Computed values

- Mo2P3 [P-6m2]: DFT-PBEsol ab-plane electron-phonon resistivity at room temperature 19.83 μΩ-cm, c-axis resistivity due to electron-phonon scattering at room temperature 82.03 μΩ-cm, electron-phonon coupling strength λ 0.208, conduction-electron mean free path at room temperature 10.25 nm
- SrAuZnSi2 [I-4m2]: DFT (r2SCAN) ab-plane electron-phonon resistivity at room temperature 16.08 μΩ-cm, c-axis resistivity due to electron-phonon scattering at room temperature 20.18 μΩ-cm, electron-phonon coupling strength λ 0.365, conduction-electron mean free path at room temperature 11.38 nm
- LaRhSn3 [I4mm]: DFT (r2SCAN) ab-plane electron-phonon resistivity at room temperature 30.82 μΩ-cm, c-axis resistivity due to electron-phonon scattering at room temperature 26.97 μΩ-cm, electron-phonon coupling strength λ 0.302, conduction-electron mean free path at room temperature 8.975 nm
- TiNiSi [P4/nmm], on the lattice of ZrNiSi: DFT (r2SCAN) ab-plane electron-phonon resistivity at room temperature 44.58 μΩ-cm, c-axis resistivity due to electron-phonon scattering at room temperature 102.1 μΩ-cm, electron-phonon coupling strength λ 0.271, conduction-electron mean free path at room temperature 4.644 nm
- BaIr2P2 [I4/mmm], in the BaIr2As2 lattice: DFT-PBEsol ab-plane electron-phonon resistivity at room temperature 42.27 μΩ-cm, c-axis resistivity due to electron-phonon scattering at room temperature 43.20 μΩ-cm, electron-phonon coupling strength λ 0.615, conduction-electron mean free path at room temperature 3.811 nm
- dizirconium silicide (Zr2Si) [I4/mcm]: DFT (r2SCAN) ab-plane electron-phonon resistivity at room temperature 31.02 μΩ-cm, c-axis resistivity due to electron-phonon scattering at room temperature 11.91 μΩ-cm, conduction-electron mean free path at room temperature 10.18 nm; vs experiment: resistivity = 49.4 μΩ cm (tetragonal)
- SrMoIr [P4/nmm]: DFT (r2SCAN) ab-plane electron-phonon resistivity at room temperature 23.73 μΩ-cm, c-axis resistivity due to electron-phonon scattering at room temperature 167.5 μΩ-cm, electron-phonon coupling strength λ 0.437, conduction-electron mean free path at room temperature 5.562 nm
- TiWIr6 [P4/mmm]: DFT (r2SCAN) ab-plane electron-phonon resistivity at room temperature 8.764 μΩ-cm, c-axis resistivity due to electron-phonon scattering at room temperature 9.120 μΩ-cm, electron-phonon coupling strength λ 0.229, conduction-electron mean free path at room temperature 17.47 nm
- Nb5CN4 [P-6m2]: DFT (r2SCAN) ab-plane electron-phonon resistivity at room temperature 17.37 μΩ-cm, c-axis resistivity due to electron-phonon scattering at room temperature 60.80 μΩ-cm, electron-phonon coupling strength λ 0.223, conduction-electron mean free path at room temperature 10.11 nm
- TaAl4 [R-3m]: DFT (r2SCAN) ab-plane electron-phonon resistivity at room temperature 9.358 μΩ-cm, c-axis resistivity due to electron-phonon scattering at room temperature 34.96 μΩ-cm, electron-phonon coupling strength λ 0.501, conduction-electron mean free path at room temperature 8.950 nm
- WCu2 [P6/mmm], in the TiCu2 lattice: DFT (r2SCAN) (remark: doubtful) ab-plane electron-phonon resistivity at room temperature 41.30 μΩ-cm, c-axis resistivity due to electron-phonon scattering at room temperature 21.14 μΩ-cm, electron-phonon coupling strength λ 0.593, conduction-electron mean free path at room temperature 3.464 nm
- Ni2In3 [P-3m1]: DFT-PBEsol ab-plane electron-phonon resistivity at room temperature 6.424 μΩ-cm, c-axis resistivity due to electron-phonon scattering at room temperature 9.448 μΩ-cm, electron-phonon coupling strength λ 0.158, conduction-electron mean free path at room temperature 20.96 nm
- TaCuAl [I4mm]: DFT-PBEsol ab-plane electron-phonon resistivity at room temperature 13.47 μΩ-cm, c-axis resistivity due to electron-phonon scattering at room temperature 42.60 μΩ-cm, electron-phonon coupling strength λ 0.348, conduction-electron mean free path at room temperature 8.606 nm
- Rh2Cu3Al3 [P-62m]: DFT (r2SCAN) ab-plane electron-phonon resistivity at room temperature 11.93 μΩ-cm, c-axis resistivity due to electron-phonon scattering at room temperature 15.37 μΩ-cm, electron-phonon coupling strength λ 0.313, conduction-electron mean free path at room temperature 10.49 nm
- TiRu5 [P-62m]: DFT-PBEsol ab-plane electron-phonon resistivity at room temperature 57.16 μΩ-cm, c-axis resistivity due to electron-phonon scattering at room temperature 42.47 μΩ-cm, electron-phonon coupling strength λ 0.995, conduction-electron mean free path at room temperature 1.668 nm
- SrPdCu4 [P-6m2]: DFT (r2SCAN) ab-plane electron-phonon resistivity at room temperature 8.508 μΩ-cm, c-axis resistivity due to electron-phonon scattering at room temperature 8.444 μΩ-cm, electron-phonon coupling strength λ 0.181, conduction-electron mean free path at room temperature 20.87 nm
- Ni5GaAs [P4/mmm]: DFT (r2SCAN) ab-plane electron-phonon resistivity at room temperature 15.02 μΩ-cm, c-axis resistivity due to electron-phonon scattering at room temperature 10.78 μΩ-cm, electron-phonon coupling strength λ 0.075, conduction-electron mean free path at room temperature 27.00 nm
- Sc2Zn [I4/mmm], in the Hf2Zn lattice: DFT-PBEsol ab-plane electron-phonon resistivity at room temperature 98.44 μΩ-cm, c-axis resistivity due to electron-phonon scattering at room temperature 97.57 μΩ-cm, electron-phonon coupling strength λ 0.957, conduction-electron mean free path at room temperature 1.715 nm
- Y2RuAl [P4/mmm]: DFT (r2SCAN) ab-plane electron-phonon resistivity at room temperature 18.47 μΩ-cm, c-axis resistivity due to electron-phonon scattering at room temperature 15.88 μΩ-cm, electron-phonon coupling strength λ 0.318, conduction-electron mean free path at room temperature 9.297 nm
- Ta2AuAl [P4/mmm]: DFT (r2SCAN) (remark: doubtful) ab-plane electron-phonon resistivity at room temperature 14.51 μΩ-cm
- YNi2P2 [P-3m1]: DFT (r2SCAN) ab-plane electron-phonon resistivity at room temperature 17.40 μΩ-cm, c-axis resistivity due to electron-phonon scattering at room temperature 22.16 μΩ-cm, electron-phonon coupling strength λ 0.346, conduction-electron mean free path at room temperature 6.869 nm
- Ga3NAs2 [P3m1]: DFT-PBEsol (remark: doubtful) ab-plane electron-phonon resistivity at room temperature 72.83 μΩ-cm, c-axis resistivity due to electron-phonon scattering at room temperature 180.3 μΩ-cm, electron-phonon coupling strength λ 0.205, conduction-electron mean free path at room temperature 9.832 nm
- rock-salt ZrN [Fm-3m], -3% uniaxial strain along [111]: DFT-PBEsol ab-plane electron-phonon resistivity at room temperature 10.93 μΩ-cm, c-axis resistivity due to electron-phonon scattering at room temperature 10.49 μΩ-cm, electron-phonon coupling strength λ 0.659, conduction-electron mean free path at room temperature 6.523 nm; vs experiment: unstrained ZrN (Fm-3m): electron–phonon coupling constant = 0.67; unstrained ZrN (NaCl type, Fm-3m): resistivity = 13.6 μΩ cm (298 K); unstrained ZrN (rock-salt, Fm-3m): resistivity = 13.6 μΩ cm (bulk, approximate)
- LaPd2Au4 [I4/mmm]: DFT (r2SCAN) ab-plane electron-phonon resistivity at room temperature 11.12 μΩ-cm, c-axis resistivity due to electron-phonon scattering at room temperature 32.83 μΩ-cm, electron-phonon coupling strength λ 0.239, conduction-electron mean free path at room temperature 13.28 nm
- Ru3Ir [P63/mmc]: DFT-PBEsol ab-plane electron-phonon resistivity at room temperature 7.475 μΩ-cm, c-axis resistivity due to electron-phonon scattering at room temperature 5.893 μΩ-cm, electron-phonon coupling strength λ 0.401, conduction-electron mean free path at room temperature 8.266 nm
- InTiPt6 [P4/mmm]: DFT (r2SCAN) ab-plane electron-phonon resistivity at room temperature 26.78 μΩ-cm, c-axis resistivity due to electron-phonon scattering at room temperature 27.03 μΩ-cm, electron-phonon coupling strength λ 0.240, conduction-electron mean free path at room temperature 7.848 nm
- TaNi [P4/mmm]: DFT (r2SCAN) ab-plane electron-phonon resistivity at room temperature 16.60 μΩ-cm, c-axis resistivity due to electron-phonon scattering at room temperature 15.57 μΩ-cm, electron-phonon coupling strength λ 0.659, conduction-electron mean free path at room temperature 4.131 nm
- RbCu4S3 [P4/mmm]: DFT (r2SCAN) (remark: doubtful) ab-plane electron-phonon resistivity at room temperature 60.22 μΩ-cm, c-axis resistivity due to electron-phonon scattering at room temperature 505.2 μΩ-cm, electron-phonon coupling strength λ 0.289, conduction-electron mean free path at room temperature 3.613 nm
- Ca2Pd3Ag [R-3m]: DFT (r2SCAN) ab-plane electron-phonon resistivity at room temperature 11.02 μΩ-cm, c-axis resistivity due to electron-phonon scattering at room temperature 8.870 μΩ-cm, electron-phonon coupling strength λ 0.160, conduction-electron mean free path at room temperature 17.42 nm
- vanadium monosulfide (VS) [P-6m2]: DFT-PBEsol ab-plane electron-phonon resistivity at room temperature 17.36 μΩ-cm, c-axis resistivity due to electron-phonon scattering at room temperature 9.581 μΩ-cm, electron-phonon coupling strength λ 0.270, conduction-electron mean free path at room temperature 6.823 nm
- Ru2CuAl [P4/mmm]: DFT (r2SCAN) ab-plane electron-phonon resistivity at room temperature 11.85 μΩ-cm, c-axis resistivity due to electron-phonon scattering at room temperature 11.53 μΩ-cm, electron-phonon coupling strength λ 0.381, conduction-electron mean free path at room temperature 6.747 nm
- ZrHf2Ru [P4mm]: DFT (r2SCAN) ab-plane electron-phonon resistivity at room temperature 32.83 μΩ-cm, c-axis resistivity due to electron-phonon scattering at room temperature 61.72 μΩ-cm, electron-phonon coupling strength λ 0.793, conduction-electron mean free path at room temperature 3.225 nm